{"formula": "Mg2GaPN4", "sg": "Pmn21", "xc": "r2SCAN shifted to the HSE06 gap", "energy at which direct absorption first reaches 1 per micrometre [eV]": 4.72, "calculated energy difference ΔE (absorption onset minus band gap) [eV]": 0.66, "energy at which direct absorption first reaches 10 per micrometre [eV]": 5.59, "absorption coefficient at 589 nm from direct transitions [per μm]": 0.00, "limiting efficiency of a 0.5-micrometre-thick solar cell based on the direct absorption spectrum [%]": 0.0}
{"formula": "LiUBr₂Cl₄", "sg": "C2", "xc": "r2SCAN+rVV10", "magnetic moment per atom [Bohr magnetons per atom]": 0.00}